Q: What does ωB97X-D3(BJ) give for the reactant complex of the gas-phase protolysis Hf(N(CH3)2)4 + (CH3)2NNH2 → Hf(CH3N(CH3)NH)(N(CH3)2)3 + HN(CH3)2 (singlet)?
A: The H–N distance (bond formed in the reaction) is 2.67 angstrom and the Mayer bond order of the H–N bond formed in the reaction is 0.00.

Q: What does ωB97X-D3(BJ) give for the product complex of the gas-phase protolysis Ti(N(CH3)2)3Cp + HCOOH → Ti(N(CH3)2)2(HCOO)Cp + HN(CH3)2 (singlet)?
A: The H–N distance (bond formed in the reaction) is 1.02 angstrom and the Mayer bond order of the H–N bond formed in the reaction is 0.94.

Task: estimate the ωB97X-D3(BJ) result for the reactant complex of the gas-phase protolysis W((CH3)3CN)2(N(CH3)2)2 + N2H4 → W((CH3)3CN)2(N(CH3)2)(NH2NH) + HN(CH3)2 (singlet).
Answer: H–N distance (bond formed in the reaction) 2.56 angstrom and Mayer bond order of the H–N bond formed in the reaction 0.00